Calculated properties

Y2Si (#139), (001) surface
functional: r2SCAN
surface energy: 1.00 J m-2

Mo4FeB3 (I4/mcm), (112) surface
functional: r2SCAN
surface energy: 3.25 J m-2

WFeB (#62), (102) surface
functional: r2SCAN
surface energy: 3.23 J m-2

TiMo3 (#71), (121) surface
functional: r2SCAN
surface energy: 3.07 J m-2

Cd4OS3 (P-43m), (221) surface
functional: r2SCAN
surface energy: 0.60 J m-2

B2 CaCd (Pm-3m), (111) surface
functional: r2SCAN
surface energy: 0.75 J m-2

Fe8Co2Ga (#12), (110) surface
functional: r2SCAN
surface energy: 2.49 J m-2

Ni4GaGe (#26), (001) surface, non-spin-polarized
functional: r2SCAN+rVV10
surface energy: 2.10 J m-2

Co6GaGe (#123), (112) surface
functional: r2SCAN
surface energy: 1.81 J m-2

Mn4FeGa3 (#162), (10-12) surface
functional: r2SCAN
surface energy: 1.51 J m-2

Co2FeSi (Fm-3m), (211) surface
functional: r2SCAN
surface energy: 2.66 J m-2

La2Zr2O7 pyrochlore, (111) surface
functional: r2SCAN
surface energy: 1.11 J m-2

Cu3FeS4 (I-42m), (110) surface
functional: r2SCAN
surface energy: 0.63 J m-2

SrPd2Si2 (I4/mmm), (001) surface
functional: r2SCAN
surface energy: 1.14 J m-2

Ti8W7 (P42/mnm), (101) surface
functional: r2SCAN
surface energy: 2.51 J m-2

YCoSi2 (#63), (001) surface, non-spin-polarized
functional: r2SCAN
surface energy: 1.57 J m-2

orthorhombic SrBi2Nb2O9, (110) surface
functional: r2SCAN
surface energy: 0.91 J m-2

ordered Bi2Se1.5S1.5 (#26), (012) surface
functional: r2SCAN+D4
surface energy: 0.36 J m-2

Cu3SnTe4 (#121), (111) surface
functional: r2SCAN+rVV10
surface energy: 0.58 J m-2

La2Pd4Ge3As (#99), (102) surface
functional: r2SCAN
surface energy: 1.06 J m-2

BaCu2S2 (#141), (100) surface
functional: r2SCAN
surface energy: 0.37 J m-2

PrPd2As2 (#139), (116) surface
functional: PBEsol
surface energy: 0.92 J m-2

Sr2MgNi16 (#160), (0001) surface
functional: r2SCAN
surface energy: 1.66 J m-2

EuOsSi2 (#11), (011) surface
functional: r2SCAN
surface energy: 1.51 J m-2